Calculated properties

crystal, case, method, remark, mean optical permittivity
"HfO2 in the polar orthorhombic Pca2_1 structure with Gd replacing 6.25% and Ti replacing 3.12% of the cations, charge-balanced by vacancies on 1.56% of the O sites", "stress-free, Hf29Gd2TiO63 SQS supercell, one configuration", r²SCAN, not checked against measurements, 4.71